Simulation summary

* tetragonal Ho4Sb3 in I4/mmm: DFT-PBEsol shear modulus 37 GPa, Young's modulus 93 GPa
* orthorhombic RbCuTe2Se2 in P2_12_12_1: DFT-r2SCAN shear modulus 8 GPa, Young's modulus 20 GPa
* orthorhombic MgGe3N4 in P2_12_12_1: r²SCAN+rVV10 shear modulus 77 GPa, Young's modulus 194 GPa
* cubic cesium bismuthide in Fm-3m: r²SCAN+rVV10 shear modulus 5 GPa, Young's modulus 14 GPa
* tetragonal HfZn2In in P4/mmm: DFT-r2SCAN shear modulus 65 GPa, Young's modulus 162 GPa
* trigonal TaNbMo2C2N2 in P3m1: DFT-r2SCAN shear modulus 220 GPa, Young's modulus 545 GPa
* PbNiO3 in R-3: r²SCAN+U shear modulus 64 GPa, Young's modulus 168 GPa
* arsenopyrite iron arsenic sulfide: r²SCAN+rVV10 shear modulus 133 GPa, Young's modulus 312 GPa
* Ba6Gd2Te3O18 in I4/mmm: DFT-r2SCAN shear modulus 59 GPa, Young's modulus 151 GPa
* tetragonal Ag2CdSnS4 in I-4: r²SCAN+rVV10 shear modulus 12 GPa, Young's modulus 34 GPa
* orthorhombic CaCu2O2 in Pnma: r²SCAN+U shear modulus 25 GPa, Young's modulus 69 GPa
* Ag2HgSiTe4 in Pmn21: DFT-r2SCAN shear modulus 15 GPa, Young's modulus 39 GPa
* Ba6ThO8 in Fm-3m: DFT-r2SCAN shear modulus 37 GPa, Young's modulus 94 GPa
* hexagonal Ti4SiC3 in P6_3/mmc: DFT-PBEsol shear modulus 162 GPa, Young's modulus 387 GPa
* cubic Mg8Cu8GaSn7 in F-43m: DFT-r2SCAN shear modulus 39 GPa, Young's modulus 100 GPa
* Ga9As8N in P1: r²SCAN+rVV10 shear modulus 50 GPa, Young's modulus 125 GPa
* monoclinic ScHf4Ir3Pt2Sn2Bi2Te in Cm: DFT-r2SCAN shear modulus 65 GPa, Young's modulus 169 GPa
* tetragonal LuMgPt2Bi2 in P-4m2: r²SCAN+rVV10 shear modulus 40 GPa, Young's modulus 105 GPa
* NaTeO3 in R3: DFT-r2SCAN shear modulus 49 GPa, Young's modulus 124 GPa
* monoclinic Sc7Hf2TaN10 in P2/m: DFT-r2SCAN shear modulus 185 GPa, Young's modulus 442 GPa
* FeGaRh2O6 in R3: r²SCAN+U shear modulus 91 GPa, Young's modulus 242 GPa
* TiVSiO6 in P42nm: r²SCAN+U shear modulus 145 GPa, Young's modulus 367 GPa
* orthorhombic TiNb2B in Cmcm: DFT-r2SCAN shear modulus 56 GPa, Young's modulus 153 GPa
* trigonal NaThAgAs2 in P3m1: DFT-r2SCAN shear modulus 25 GPa, Young's modulus 58 GPa
* Pb2SiS4 in P21/c: r²SCAN+rVV10 shear modulus 13 GPa, Young's modulus 34 GPa
* rhombohedral AgThPa2N5 in R3m: DFT-r2SCAN shear modulus 35 GPa, Young's modulus 98 GPa
* orthorhombic Cd2ZnGa3As3S3 in Pmm2: DFT-r2SCAN shear modulus 32 GPa, Young's modulus 84 GPa
* triclinic UWO6 in P1: r²SCAN+U shear modulus 45 GPa, Young's modulus 91 GPa
* scheelite strontium tungstate: DFT-r2SCAN shear modulus 35 GPa, Young's modulus 92 GPa
* monoclinic Ca2FeMo3O12 in C2/c: r²SCAN+U shear modulus 33 GPa, Young's modulus 88 GPa
* tetragonal K3CuO2 in P4_2/mnm: r²SCAN+U shear modulus 14 GPa, Young's modulus 37 GPa
* monoclinic Ga4Ge3SiO8N4 in P2: DFT-r2SCAN shear modulus 104 GPa, Young's modulus 268 GPa